Formula; System; Theory; Remark; ¹⁷O C_Q [MHz]
a-InGaZnO4 (cooling rate 3 K/ps); "O atom (bonded to 3 In and 1 Ga; 3.15 Å from the defect) at an O vacancy (charge +2; the missing O was bonded to 1 In, 1 Ga and 1 Zn; nearest metals Ga at 2.2 Å, In at 2.3 Å, Zn at 2.3 Å, Zn at 2.7 Å and Zn at 3.2 Å)"; LAK on r2SCAN geometries; "such values missed their lab check; a learned potential made the glass"; -1.96